DFT results

| Crystal | Space group | System | Method | Remark | Isotropic ⁹¹Zr HFCC [MHz] |
|---|---|---|---|---|---|
| monoclinic ZrO2 | P21/c | Hf on Zr's site next to Mg on Zr's site, charge -1, spin 1/2, about C1 symmetry, nucleus: Zr with 7 O at 2.05 to 2.26 Å, 4.73 Å from the atom with the most spin | PBEsol on HSE06 geometries | this charge is never the stable one; the isotropic part is numerically unsure by about 3 MHz; the isotropic part lacks core polarization | -0.17 |